First-principles data

| formula | symmetry | system | theory | result | expt. |
|---|---|---|---|---|---|
| SnGeSi2O8 | Imm2 | - | PBEsol | hole conductivity effective mass (directional harmonic mean) 1.314 m₀; shear modulus (VRH average) 127.6 GPa; modulus of elasticity (Hill average) 324.5 GPa; ω_max(Γ) of the simulation cell 880.6 cm⁻¹ | - |
| YTaSi2 | Pmc21 | (010) surface, 15.9 Å film | PBEsol | average nearest-neighbor distance ⟨dNN⟩ 2.567 angstrom; distance between the top and bottom atomic planes of the slab 14.78 angstrom; shortest interatomic distance 2.385 angstrom | - |
| Sr4Ca4Sn3Ge | Pm | - | PET-OMat-S (machine-learned potential) | shear modulus (VRH average) 17.87 GPa; modulus of elasticity (Hill average) 44.28 GPa; ω_max(Γ) of the simulation cell 183.5 cm⁻¹; excess enthalpy over a mechanical mixture of Pnma SrCaSn and Pnma SrCaGe 5.085 meV atom⁻¹; VRH Poisson's ratio 0.239; vL (polycrystal) 3.705 km/s | - |
| ordered ReS1.25Se0.75 | Pm | - | PBE+D3(BJ) | mean interatomic distance between rhenium and its 6 nearest neighbouring atoms 2.459 angstrom | - |
| ordered Si0.5Ge0.5 | R-3m | (10-10) surface plane, H-passivated thin film, t = 3.4 Å | PBE | slab thickness between the outermost non-H nuclei 2.290 angstrom; shortest distance between non-H atoms 2.348 angstrom | - |
| zinc-blende ZnO | - | (110) surface plane, film thickness 9.7 Å | r²SCAN | computed min. direct gap 1.525 eV | bulk ZnO (zinc blende, F-43m): band gap 3.27 eV |
| β-Si3N4 | P63/m | (0001) surface plane, film thickness 7.3 Å | HSE06 | EA 3.4 eV | Si3N4 (amorphous): electron affinity 2.1 eV |
| ordered Sn0.125Ge0.625Si0.25 | R3m | neutral v(Ge) (site 4 of 5), 32 atoms per supercell | PBE | near-Fermi-level density of states (DOS, window half-width ≈ 0.4 eV) 0.192 states/eV per atom | - |